Simulation summary

Ca2H2O2ClBr (No. 156) was studied in DFT-PBEsol, where its m_h* (harmonic average over directions) equals 1.007 m0, its VRH shear modulus G equals 20.11 GPa, its polycrystalline Young's modulus (Hill) equals 52.43 GPa, its single-crystal elastic constant C11 equals 83.47 GPa and its single-crystal elastic constant C12 equals 35.94 GPa. Within DFT-r2SCAN, NaLiBeS2 (No. 46) (remark: doubtful) is found to have a m_h* (harmonic average over directions) of 1.129 m0. CaMgS2O8 (P-3m1) was studied in MS-B86bl (remark: doubtful), where its m_h* (harmonic average over directions) equals 2.788 m0. ordered Na0.5K0.5H (No. 160) was studied in DFT-r2SCAN (remark: doubtful), where its m_h* (harmonic average over directions) equals 1.328 m0. Sn3AsO4F3 (No. 146) was studied in WC, where its m_h* (harmonic average over directions) equals 1.599 m0. Within DFT-r2SCAN, Sr2CaMgO4 (No. 119) is found to have a m_h* (harmonic average over directions) of 1.138 m0 and a highest Γ-point phonon frequency of the simulation cell of 429.6 cm-1. Within DFT-PBEsol, BiVO4 (C2/m) is found to have a m_h* (harmonic average over directions) of 1.706 m0. Within DFT-PBEsol, RbMgAsBr5Cl (P1) (remark: doubtful) is found to have a m_h* (harmonic average over directions) of 6.400 m0. ordered Ba2Sn0.5Si0.5Te4 (No. 6) was studied in DFT-PBEsol, where its m_h* (harmonic average over directions) equals 0.238 m0. ordered Na0.5Li1.5BeTeS (No. 8) was studied in optPBE-vdW (remark: doubtful), where its m_h* (harmonic average over directions) equals 0.582 m0. Within DFT-r2SCAN, ordered SrSe0.8Te0.2 (No. 71) is found to have a m_h* (harmonic average over directions) of 0.498 m0. Within DFT-PBEsol, AlSc2In3N6 (No. 156) (remark: doubtful) is found to have a m_h* (harmonic average over directions) of 0.558 m0. Sr2Si2AsP3 (C2) was studied in HLE16, where its m_h* (harmonic average over directions) equals 0.498 m0. B3Al2As4Sb (No. 160) was studied in DFT-PBEsol, where its m_h* (harmonic average over directions) equals 0.290 m0. Within DFT-r2SCAN, LiCuInGaTe4 (No. 82) is found to have a m_h* (harmonic average over directions) of 0.344 m0, a highest Γ-point phonon frequency of the simulation cell of 359.5 cm-1 and a mixing enthalpy with respect to I-4 Cu2InGaTe4 and I-4 Li2InGaTe4 of 10.79 meV per atom. Within r²SCAN+rVV10, Hf2TiS3Se3 (R3) is found to have a m_h* (harmonic average over directions) of 0.265 m0. Within HISS+SOC, NaIn3P2Te2 (No. 115) (remark: doubtful) is found to have a m_h* (harmonic average over directions) of 0.343 m0. Within DFT-PBEsol, Hf4PdPt3Ge4 (No. 215) is found to have a m_h* (harmonic average over directions) of 0.363 m0, a VRH shear modulus G of 63.71 GPa, a polycrystalline Young's modulus (Hill) of 168.7 GPa, a single-crystal elastic constant C11 of 218.6 GPa and a single-crystal elastic constant C12 of 130.4 GPa. Within AM05, ordered Cs0.5Rb0.5Cd0.5Zn0.5F3 (No. 216) (remark: doubtful) is found to have a m_h* (harmonic average over directions) of 1.083 m0. Al5As2Sb3 (I-4m2) was studied in DFT-PBEsol, where its m_h* (harmonic average over directions) equals 0.183 m0, its VRH shear modulus G equals 32.04 GPa, its polycrystalline Young's modulus (Hill) equals 81.58 GPa, its single-crystal elastic constant C11 equals 109.2 GPa and its single-crystal elastic constant C12 equals 25.90 GPa. ordered In0.4Ga0.6As (No. 44) was studied in mTASK, where its m_h* (harmonic average over directions) equals 0.132 m0. Within PBEsol+D3(BJ), Cs2AlH5 (No. 123) is found to have a m_h* (harmonic average over directions) of 1.028 m0, a VRH shear modulus G of 18.43 GPa, a polycrystalline Young's modulus (Hill) of 43.68 GPa, a single-crystal elastic constant C11 of 50.07 GPa and a single-crystal elastic constant C12 of -0.49 GPa. Within rMGGAC, Ca3PBrI2 (Pm) is found to have a m_h* (harmonic average over directions) of 1.555 m0. KCe2FeO6 (No. 148) was studied in DFT-PBEsol (remark: doubtful: the gap is so narrow that the bands may be inverted), where its m_h* (harmonic average over directions) equals 2.651 m0.